## trigonal Sc$_3$Au$_3$SnGe$_2$ (space group P3m1, No. 156), gap: HSE06, wavelength: 365, period: 100, width: 30, height: 150
Meep, on r2SCAN with the gap of HSE06 results
wire-grid PER at 365 nm: 36.5 dB
TM transmittance of the wire-grid polarizer at 365 nm: 64 %

## Sr3Mg2CdZn3Sb6 (space group Pnma)
Meep, on r2SCAN with the gap of HSE06 results
wire-grid PER at 365 nm: 42.8 dB
TM transmittance of the wire-grid polarizer at 365 nm: 62 %

## cubic PaPtGa (space group F$\bar{4}$3m, No. 216)
Meep, on r2SCAN results
wire-grid PER at 365 nm: 26.3 dB
TM transmittance of the wire-grid polarizer at 365 nm: 65 %

## C11b NbSi$_2$
Meep, on r2SCAN results
wire-grid PER at 365 nm: 45.9 dB
TM transmittance of the wire-grid polarizer at 365 nm: 61 %

## orthorhombic Sm$_3$ThP$_4$ (space group Cmmm, No. 65)
Meep, on r2SCAN results
wire-grid PER at 365 nm: 23.4 dB
TM transmittance of the wire-grid polarizer at 365 nm: 67 %

## Bi2O2Te (space group C2/m)
Meep, on r2SCAN with the gap of HSE06 results
wire-grid PER at 365 nm: 39.8 dB
TM transmittance of the wire-grid polarizer at 365 nm: 62 %

## tetragonal Sc$_4$MgTiOs$_4$ (space group P4/m, No. 83), gap: HSE06, wavelength: 365, period: 100, width: 30, height: 150
Meep, on PBEsol results
wire-grid PER at 365 nm: 38.6 dB
TM transmittance of the wire-grid polarizer at 365 nm: 65 %

## cubic V$_2$ReMn (space group Fm$\bar{3}$m, No. 225)
Meep, on r2SCAN results
wire-grid PER at 365 nm: 45.3 dB
TM transmittance of the wire-grid polarizer at 365 nm: 62 %

## triclinic Bi$_3$Ir$_8$Sb$_5$Se$_6$S$_2$ (space group P1, No. 1)
Meep, on r2SCAN with the gap of HSE06 results
wire-grid PER at 365 nm: 60.9 dB
TM transmittance of the wire-grid polarizer at 365 nm: 57 %

## tetragonal Ni$_5$SbAs (space group P4/mmm, No. 123)
Meep, on r2SCAN results
wire-grid PER at 365 nm: 23.4 dB
TM transmittance of the wire-grid polarizer at 365 nm: 65 %

## orthorhombic ordered GeSb$_{0.5}$As$_{1.5}$ (space group Pbam, No. 55)
Meep, on r2SCAN+rVV10 with the gap of HSE06 results
wire-grid PER at 365 nm: 66.7 dB
TM transmittance of the wire-grid polarizer at 365 nm: 58 %

## orthorhombic Sc$_6$SbS$_4$ (space group Cmcm, No. 63)
Meep, on r2SCAN results
wire-grid PER at 365 nm: 13.3 dB
TM transmittance of the wire-grid polarizer at 365 nm: 65 %